* D1a Ni4W: PBEsol+DMFT largest paramagnetic-state d-shell local moment at long times 0.085 μ_B, largest instantaneous d-shell magnetic moment 1.043 μ_B, quasiparticle mass renormalization 1.372
* SnMnN2 in I-42d, No. 122, on the lattice of ZnSnN2: PBEsol+DMFT largest paramagnetic-state d-shell local moment at long times 4.678 μ_B, largest instantaneous d-shell magnetic moment 4.714 μ_B